Computed values

HSE06 gives SrHSBr(11-20) (P6$_{3}$mc) (d$_{slab}$ = 4.7 Å) a computed E$_{g}$ (direct) of 4.821 eV. r²SCAN predicts that HgTl$_{4}$S$_{2}$ (mercury thallium sulfide) (P-1) has a m$_{h}$* (harmonic average over directions) of 0.400 m₀. HSE06 predicts that Sc$_{6}$Sb$_{3}$AsSe$_{2}$ (C2/m) has a mean density of states in a window of roughly ±0.4 eV centred on E$_{F}$ of 0.303 states/eV per atom. LDA predicts that Ba$_{2}$SO$_{5}$ (C2) has a volume per atom of 17.1 Å^3/atom. HSE06 gives the (100) surface plane of Pd-In-Sn compound Pd$_{3}$InSn (C2/m) (d$_{slab}$ = 4.9 Å) (remark: doubtful: it includes the strain energy of another functional's geometry) a γ$_{surf}$ of 0.93 J/m2. MACE-MPA-0 (machine-learned potential) predicts that the (110) surface plane of Cr-Mn-Al compound Cr$_{2}$Mn$_{3}$Al (P4/mmm) (d$_{slab}$ = 5.9 Å) has a γ$_{surf}$ of 2.33 J/m2. GGA-PBEsol gives LaScNi$_{2}$Si$_{2}$ (lanthanum scandium nickel silicide) (P-3m1) a volume per atom of 17.1 Å^3/atom. HSE12s gives a neutral Ru-on-Ni antisite in Y2RuNiGa4 (Amm2) (32-atom cell) a mean density of states in a window of roughly ±0.4 eV centred on E$_{F}$ of 0.527 states/eV per atom. HSE06 gives the (11-20) surface of PdAgSn2 (P-3m1) (10.4 Å film) (remark: doubtful: it includes the strain energy of another functional's geometry) a γ$_{surf}$ of 0.83 J/m2. LDA predicts that Cd2Zn2S3Se (Amm2) has a computed largest energy gap near the Fermi level of 0.949 eV and a computed energy separation between the highest filled and lowest empty states of 0.949 eV. HSE06 predicts that the Cr-Pd-Au compound CrPd$_{3}$Au (C2/c) (remark: not the ground state) has a computed energy band gap of 0.00 eV. r²SCAN predicts that CaPb$_{2}$SnS$_{4}$ (calcium lead tin sulfide) (P2/m) has a computed energy band gap of 0.35 eV. GGA-PBEsol gives BaMoF$_{6}$ (barium molybdenum fluoride) (R-3m) a volume per atom of 14.7 Å^3/atom. r2SCAN+rVV10 predicts that the (100) surface plane of Sc-Mn-Pt compound ScMnPt$_{2}$ (I4/mmm) (d$_{slab}$ = 8.2 Å) (remark: doubtful: it includes the strain energy of another functional's geometry) has a γ$_{surf}$ of 1.96 J/m2. r²SCAN predicts that a neutral Zn vacancy (site 4 of 7) in HgZn7S4Te4 (P3m1) (48-atom cell) (remark: doubtful) has a M$_{tot}$ per cell of 0.329 μB and a largest on-site spin moment of 0.032 μB. rVV10 gives the neutral Pd vacancy (site 2 of 2) in Ca-Y-Pd compound CaYPd$_{6}$ (P-6m2) (24-atom simulation cell, with respect to the elemental phases) (remark: doubtful: it includes the strain energy of another functional's geometry) an energy of formation of 0.99 eV. HSE06 gives the (10-11) surface plane of Mg-Au-In compound Mg$_{4}$Au$_{2}$In (R-3m) (d$_{slab}$ = 4.0 Å) a computed energy band gap of 0.00 eV. HSE06 gives RbLiZnSe$_{2}$ (rubidium lithium zinc selenide) (I-4m2) a computed largest energy gap near the Fermi level of 2.864 eV and a computed energy separation between the highest filled and lowest empty states of 2.864 eV. SevenNet-l3i5+D3(BJ) (machine-learned potential) gives In$_{3}$AlAs$_{2}$Sb$_{2}$ (R3m) a c$_{44}$ of 13.99 GPa, a Poisson's ratio (Voigt–Reuss–Hill average) of 0.350 and a Vickers hardness predicted by an empirical model of 2.476 GPa. r2SCAN+D3(BJ)-ATM gives Cl substituting for Te (site 2 of 3) in HgZn5Se3Te3 (Cm) (1 in 9) (remark: doubtful) a ΔE$_{sub}$ of 0.34 eV. r2SCAN+D3(BJ) predicts that the (001) surface plane of Sc$_{2}$ZrN$_{3}$ (scandium zirconium nitride) (Immm) (d$_{slab}$ = 9.5 Å) has a work function of 2.21 eV. LDA gives the (100) surface plane of Ca-Ag compound Ca$_{3}$Ag$_{2}$ (P4/mbm) (d$_{slab}$ = 12.0 Å) a mean density of states in a window of roughly ±0.2 eV centred on E$_{F}$ of 0.654 states/eV per atom. r²SCAN gives the (001) surface plane of K$_{2}$UO$_{4}$ (potassium uranium oxide) (I4/mmm) (d$_{slab}$ = 6.6 Å) a γ$_{surf}$ of 0.23 J/m2. GGA-PBEsol predicts that the (110) surface plane of V$_{2}$IrTe$_{6}$ (vanadium iridium telluride) (C2/m) (d$_{slab}$ = 7.7 Å) has a work function of 4.76 eV. LDA predicts that a neutral Al-on-Ca antisite (12-fold site) in Ca3Ga4Al2 (C2/m) (27-atom cell, from the pure elements) (remark: doubtful: it includes the strain energy of another functional's geometry) has an energy of formation of 2.57 eV. HSE06 gives a thin (100)-oriented layer of Hf-Pd-Au compound HfPd$_{2}$Au$_{6}$ (~12 Å thick, indexed on the ordered crystal's axes, outermost Au replaced by Cu) a mean density of states in a window of roughly ±0.2 eV centred on E$_{F}$ of 0.319 states/eV per atom. HSE06 gives substitutional Ti on the Y site in YAg$_{2}$Si$_{2}$ (yttrium silver silicide) (I4/mmm) (substitution level 1/5) (remark: doubtful) a M$_{tot}$ per cell of 1.244 μB. HSE06 predicts that a thin (001)-oriented layer of Au-Ag-In compound Au$_{3}$Ag$_{6}$In$_{2}$ (~10 Å thick, indexed on the ordered crystal's axes, outermost Ag replaced by Bi) (remark: doubtful) has a work function of 3.88 eV. GGA-PBEsol gives the (010) surface plane of InGa$_{4}$AlSb$_{6}$ (indium gallium aluminum antimonide) (Cm) (d$_{slab}$ = 19.6 Å) an E$_{vac}$ − E$_{VBM}$ of 4.54 eV. r2SCAN+SOC gives the (110) surface plane of Nb-Mo-Al compound Nb$_{5}$Mo$_{4}$Al (P4/mmm) (d$_{slab}$ = 6.9 Å) a work function of 4.65 eV. GGA-PBEsol predicts that Zn$_{6}$SiGe$_{2}$O$_{12}$ (P1) has an average electron effective mass of 0.30 m₀. HSE06 predicts that substitutional Sc on the Nb site in cation-ordered rock-salt Li$_{3}$NbO$_{4}$ (substitution level 1/4) has a lattice parameter a of 8.430 Å, a ⟨d⟩ from the doped site to its 3 NNs of 2.054 Å and a relative change in mean atomic volume of 1.488 %.